Fe6Al2O (space group Fm-3m, no. 225), spins parallel
functional: hybrid DFT (HSE06)
calculated energy gap: 0.0 eV

Ta3Nb4 (space group I4/mmm)
functional: DFT (LDA)
calculated energy gap: 0.0 eV

PbZn4Te5 (space group I4/mmm, no. 139)
functional: DFT (r2SCAN)
calculated energy gap: 0.0 eV

wurtzite BeO, -1.2% uniaxial strain along [1-100]
functional: HSE12s
calculated energy gap: 10.1 eV
experiment: unstrained BeO (wurtzite, P63mc): band gap = 10.5 eV (approximate value)

CS2 (space group Cmce, no. 64), at 4 GPa
functional: evGW0@r²SCAN
calculated energy gap: 4.2 eV

FeCo2In (space group P4/mmm, no. 123)
functional: PBEsol+DMFT
calculated energy gap: 0.0 eV

Ti2Ru8Zn3InGa2 (space group I4/mmm)
functional: WC
calculated energy gap: 0.0 eV

Nb2CoIr (space group Pmn2_1, no. 31), -4.5% biaxial strain in the (010) plane
functional: DFT-PBEsol
calculated energy gap: 0.0 eV